| Compound | Space group | System | Theory | Remark | Result |
|---|---|---|---|---|---|
| clean m-HfO2(-111) | - | C atom (bonded to 2 H, O and C; one of 4 alike) of intact adsorbed Si(OEt)4, surface coverage 0.76 nm⁻² | r2SCAN ΔSCF on r2SCAN+rVV10 geometries | not checked against measurements | C 1s core-level shift (CLS) vs. gas-phase TEOS C bonded to 2 H, O and C -0.16 eV; initial-state part of the C 1s shift (relative to C bonded to 2 H, O and C in gaseous Si(OEt)4) 1.03 eV; final-state (screening) part of the C 1s shift (relative to C bonded to 2 H, O and C in gaseous Si(OEt)4) -1.19 eV |
| amorphous In-Ga mixed oxide with a molar In-to-Ga ratio of 1:5 | - | O atom (bonded to 1 In and 3 Ga; 3.63 Å from the defect) at interstitial H (charge -1; as a hydroxyl; nearest metals Ga at 2.3 Å, Ga at 2.6 Å, In at 2.7 Å, Ga at 2.8 Å and Ga at 3.1 Å) | HSE06 on r2SCAN geometries | such values missed their lab check; a learned potential made the glass; metals trap two of the electrons, and in HSE06 such forms are almost never as stable as charge +1 | ¹⁷O C_Q 3.25 MHz |
| Si(110) covered by 1 ML H (one per top Si atom) | - | etch step (*Si)(*SiH)SiCl2 + Cl(g) → (*SiH)SiCl3 + *Si• (Cl• breaking the Si-Si back bond; once the site has reacted with 1 HCl), 1.25 nm² slab cell | r2SCAN+rVV10 | not checked against measurements; other bonds change too; without the halogen atom's spin-orbit coupling | energy of reaction, separated reactants to product -3.19 eV |
| ferroelectric LiTaO3 | R3c | Ni on Li's site | DD-RSH-CAM | this charge state isn't settled | d_min(Ni–O), q = -1 2.01 Å; distance of the Ni atom from the lattice site, charge -1 0.57 Å |
| hexagonal BeO (beryllium oxide) | P63mc | WZ, (0001)[2-1-10] shear loading, other σij = 0 | DFT-r2SCAN | - | ΔV/V0 at shear strain γ = 1.4% 0.0 %; ΔV/V0 at shear strain γ = 3.5% 0.0 %; ΔV/V0 at shear strain γ = 7% 0.0 %; ΔV/V0 at shear strain γ = 10.5% 0.1 %; ΔV/V0 at shear strain γ = 14% 0.1 %; ΔV/V0 at shear strain γ = 17.5% 0.1 % |
| wurtzite AlN | P63mc | C on N's site next to C on N's site, charge -1, spin 1/2, about Cs symmetry, nucleus: N with 4 Al at 1.88 to 1.92 Å, 3.08 Å from the atom with the most spin, mean of 2 alike | DFT-HSE06 | - | smallest-magnitude principal value of the ¹⁴N hyperfine tensor 2.43 MHz; principal component of A(¹⁴N) with the second-largest magnitude 2.47 MHz; A(¹⁴N) principal value (largest in magnitude) 6.28 MHz; core polarisation term of the ¹⁴N isotropic HFCC -1.15 MHz |
| bare monoclinic ZrO2(-111) | - | intact adsorbed HF, coverage 0.75 per nm² | r2SCAN on r2SCAN+rVV10 geometries | at best metastable, as a reacted form is lower | vacuum-level shift upon adsorption (vs. the adsorbate-free surface) 0.27 eV |
| pristine W(110) | - | band of the C-H stretch of CH bonded to two C and W (mixed with the C-H stretch of CH bonded to two C and two W; 2 modes per cell) at the reacting site after the step RuCp2 → Ru(C5H5)* + C5H5*, 1.1 nm² per periodic cell | DFT-PBEsol | the product may have lower forms | average interatomic distance in the bonds that stretch 1.094 Å |
| alpha-aluminum oxide | R-3c | Re_Al center, charge +2, spin 1, about C1 symmetry, nucleus: O with 1 Re at 1.90 Å and 3 Al at 1.90 to 2.11 Å, 1.9 Å from the atom with the most spin | DD-PBE0 on HSE06 geometries | - | isotropic ¹⁷O HFCC -1.32 MHz; anisotropic ¹⁷O hyperfine coupling constant b (A∥ = a + 2b) -6.34 MHz; Voronoi spin population of the atom 0.086 electrons |
| aqueous reaction SiF2NH(SiH2NH) (ring cluster model of silicon nitride) + OH⁻ with Si–N cleavage at SiF2-NH | - | 3 additional explicit water molecules, 1 M etchant, associative mechanism | PBE0-D3(BJ)/SMD//B3LYP-D4 | this method missed its lab check; ωB97M-V's Si-N barriers are far below those from measured etch rates | overall free-energy barrier ΔG‡ (25 °C, largest climb from the reactants or any earlier minimum) 38.7 kJ/mol; log10 of the reaction rate per bond in 1/s from the Eyring equation at 25 °C with 1 M etchant 6.0 |
| β-Si3N4(0001) with 6.0 NH2 and 6.0 NH per nm² | - | reaction N-H* + Al(OiPr)3 → N-Al(OiPr)2* + iPrOH (first ligand exchange), 1.50 nm² cell | r2SCAN+rVV10 | charges from the smooth valence density | QTAIM charge on the reacting N atom at the transition state -1.90 e; QTAIM charge on the reacting H atom at the transition state 0.57 e; QTAIM charge on the reacting Al atom at the transition state 2.46 e; QTAIM charge on the reacting O atom at the transition state -1.31 e |
| chlorinated (110) surface of rutile TiO2 bearing 2.6 Cl/nm² at terminal sites and 2.6 Cl/nm² at bridging sites | - | etch step *TiCl2 + HCl(g) → *TiCl2-Cl + H (on 1 O), where Cl is shared with Ti (HCl splitting its H-Cl bond), site with four Ti–O bonds (1.83, 1.84, 1.96, 2.01 Å) and two Ti–Cl bonds (2.47, 2.50 Å) on one Ti in the starting structure, 1.15 nm² per cell | HSE06-D3(BJ)//r2SCAN+rVV10 | not checked against measurements; includes the strain of a crowded layer; sensitive to the slab's thickness | binding energy of the reactant on the surface before reaction (negative if bound) -0.69 eV |
| GaMe3 adsorbed on GaN(0001), with H on three in four of the top Ga atoms | - | coverage 0.95 per nm², reacted: split into GaC2H6 (on H) and CH3 (on Ga), 1 Ga-C bond opened | rev-vdW-DF2//r2SCAN+rVV10 | not checked against measurements; the slab has an unscreened polarization field; other products may be lower | reactive adsorption energy from the gas (negative if exothermic) -1.71 eV |
| MFM capacitor at V = 0 (film: Pca21 Hf0.5Zr0.5O2 (001), both electrodes: TaN (111) with Ta termination) | - | 8 cation planes thick, ordered alloy, rock-salt TaN strained to fit the film, abrupt single-domain model, polarization counted from cubic fluorite, with 1 O added for each outermost cation at its top interface | r2SCAN+rVV10 | not checked against measurements; an electrode reconstructed | difference in electron barrier height averaged over both contacts (upward minus downward polarisation) -0.48 eV; net energy change on reversing the polarization from down to up 0.31 J/m²; V_top for equally stable P↑ and P↓ states (first order) -0.27 V |
| [Cr(C6H4O2)2(H2O)2]- (solvent: water) | - | octahedral, quartet, ligand bound by 4 phenolic O; ligand, in any protonation state: catecholate | ωB97M-V/SMD//B3LYP-D4 with no outer waters | - | intrinsic atomic orbital (IAO) charge of the Cr atom 1.47 e; mean intrinsic atomic orbital charge per catecholate ligand -1.37 e; IAO group charge averaged over the water ligands 0.14 e; IAO charge on the most positive H 0.436 e; spin population at the Cr center 2.89 |
| Si27C18O45H54 model of porous organosilicate glass (SiCOH) with two methyls for every three silicon atoms | - | reaction Si-O + CH3OH → Si-OCH3 + H-O of one molecule with one Si-O bond, single site chosen for a low-energy transition state: bond length 1.64 Å, Si under attack with 3 O and 1 C neighbors, departing O with 2 Si neighbors and a bond angle of 128° | rev-vdW-DF2 on r2SCAN+rVV10 geometries | the same calculation in r2SCAN+rVV10 missed its lab check on reaction energies; the glass is a bond-switching model | ΔrE relative to the infinitely separated molecule and glass, negative if exoergic -0.33 eV |